Simulation summary

We ran hybrid DFT (HSE06) on the vacancy–selenium complex (VGa–SeAs) in GaAs (charge 0, spin 1, about Cs symmetry, nucleus: As with 4 Ga at 2.45 to 2.47 Å, 4.08 Å from the atom with the most spin, mean of 2 alike) (remark: the ground state is unsure) and found that its ⁷⁵As nuclear quadrupole coupling constant is 15.6 MHz, its EFG asymmetry (V_xx − V_yy)/V_zz is 0.46, its Voronoi atomic spin population ρ is 0.045 electrons, its net s-electron spin within the atom's projector augmented-wave sphere is 0.001 electrons and its p-orbital spin population in the atom's PAW sphere is 0.027 electrons.